{"formula": "ZnCdO2", "sg": "P-4m2", "xc": "WC", "remark": "doubtful: it includes the strain energy of another functional's geometry", "energy of mixing from ZnO and CdO in the F-43m structure [meV/atom]": 20.25}